* SrAuAs (I41md), (100) surface, 8.8 Å film: PBEsol+D3(BJ) work function φ 3.14 eV
* monoclinic BaCa3Al8 (Cm, monoclinic), neutral Al vacancy (V_Al) (site 1 of 6), 36-atom supercell, referenced to the pure elements: MACE-MPA-0 (machine-learned potential) defect formation energy 1.03 eV
* beta-RbCO2(010) surface, slab thickness = 22.6 Å: DFT (r2SCAN) work function φ 3.88 eV
* monoclinic Y4AuGaO (P21/m, monoclinic), neutral Au on the Ga site (Au_Ga), simulation box of 28 atoms: optB88-vdW mean density of states in a window of roughly ±0.4 eV centred on EF 0.586 states/eV per atom